Q: What does r²SCAN+rVV10 give for a top Zn atom (originally bonded to 3 O) carrying 2 Cl and 1 NH3 (the surface has 2 H on its O atoms) on bare (10-10) face of hexagonal wurtzite ZnO (periodic surface cell, 1.34 nm² in area) (remark: a state may be metastable)?
A: The Bader charge of the Zn atom is 1.22 e, the total Bader charge of the ligands is -1.16 e, the outward displacement of the Zn atom is 2.16 Å, the length of the Zn atom's shortest bond to the surface is 1.93 Å and the number of the Zn atom's remaining bonds to the surface is 1.